Simulation summary

Within DFT-r2SCAN, a neutral V_S center (site 2 of 6) in triclinic YNaP2S6 [No. 2] (40-atom cell, chemical potentials of the pure elements) is found to have an energy of formation of 1.21 eV.
Within DFT-HSE06, the (110) facet of cubic ScAuZnAl intermetallic [No. 216] (6.8 Å slab) is found to have a N(E) within ~0.2 eV of EF of 0.424 states/eV per atom.
Within WC, a Ge_Al center (site 2 of 3) in tetragonal SrGa2Al6 intermetallic [No. 123] (1 of 24 replaced) (remark: doubtful: it includes the strain energy of another functional's geometry) is found to have a substitution energy E_sub of 0.32 eV.
Within DFT-r2SCAN, tetragonal Ac4O4BrCl3 [No. 107] (remark: doubtful) is found to have an orientationally averaged effective hole mass (harmonic average) of 1.694 mₑ.
A neutral Ta vacancy in Ta2WGe3Si3 [C2] (27-atom cell, from the pure elements) was studied in r2SCAN+rVV10, where its energy of formation equals 2.59 eV.
Within HSEsol, monoclinic La4Co2Sn5 intermetallic [No. 12] is found to have a N(E) within ~0.4 eV of EF of 0.448 states/eV per atom.
The (110) surface of CuAlGe [F-43m] (8.1 Å film) was studied in DFT-PBEsol, where its vacuum work function equals 4.52 eV.
A neutral Sr_Ba center in rhombohedral BaSr2Cu intermetallic [No. 160] (simulation box of 28 atoms) was studied in r2SCAN+rVV10, where its N(E) within ~0.4 eV of EF equals 1.001 states/eV per atom.
monoclinic La4CSe3(010) surface [No. 13] (8.4 Å slab) was studied in MS-PBEl, where its N(E) within ~0.2 eV of EF equals 0.431 states/eV per atom.
Within rSCAN, trigonal magnesium carbide (Mg2C) [No. 164] (remark: doubtful: it includes the strain energy of another functional's geometry) is found to have an enthalpy of formation of 0.55 eV/atom.
Within PET-MAD-S 1.6 (machine-learned potential), a Te_Se center (site 2 of 2) in rhombohedral GaY8P3Se4 [No. 166] (1 of 8 replaced) is found to have a substitution energy E_sub of 1.04 eV.
The (010) facet of monoclinic yttrium bismuth oxide (YBiO4) [No. 15] (5.5 Å slab) was studied in DFT-PBEsol, where its computed electronic band gap equals 1.21 eV.
monoclinic CaPbAg2Bi2 intermetallic [No. 8] was studied in DFT-r2SCAN, where its computed electronic band gap equals 0.00 eV.
Within DFT-r2SCAN, the (10-10) surface of Ti6In2N [P-3m1] (20.4 Å film) is found to have a surface formation energy of 1.71 J/m².
The (100) surface of BaRuP [P4/nmm] (6.0 Å film) was studied in DFT (LDA), where its N(E) within ~0.2 eV of EF equals 0.836 states/eV per atom.
Within DFT-r2SCAN, Bi substituting for Se (site 1 of 2) in Cu2HgSnSSe3 [Cm] (1 in 12) is found to have a cell length a of 8.255 Å, a b-axis lattice constant of 8.186 Å, a cell length c of 7.050 Å, a mean dopant-site bond length (CN = 4) of 2.744 Å and a relative change in volume per atom of 1.678 %.
rhombohedral B2NP(11-20) surface [No. 160] (4.4 Å slab) was studied in DFT-r2SCAN, where its surface formation energy equals 1.02 J/m².
K2NiPbN6O12 [Fm-3] was studied in DFT-r2SCAN, where its maximum local spin moment equals 1.516 Bohr magnetons.
BaSr3Zn2 [P4mm] was studied in PET-OMat-S (machine-learned potential), where its enthalpy of formation equals -0.14 eV/atom.
Within DFT-HSE06, trigonal Si4CGe3(11-20) surface [No. 156] (9.2 Å slab) is found to have a VBM depth below vacuum of 5.09 eV.
Within DFT (LDA), monoclinic In5NP3As(010) surface [No. 8] (4.0 Å slab) is found to have a computed Eg^dir of 1.785 eV.
Within DFT-HSE06, a P_N center (next to 2 In, 3 Sc and 1 Y) in monoclinic yttrium scandium indium nitride (Y3Sc2InN6) [No. 8] (1 of 12 replaced) is found to have a substitution energy E_sub of 1.89 eV.
Rb2Te5 [C2/m] was studied in r2SCAN+SOC (remark: doubtful: it includes the strain energy of another functional's geometry), where its enthalpy of formation equals -0.65 eV/atom.
monoclinic MnBa2B2O6(010) surface [No. 12] (8.0 Å slab) was studied in DFT-r2SCAN (remark: not the ground state), where its net spin moment equals 0.45 μB/atom.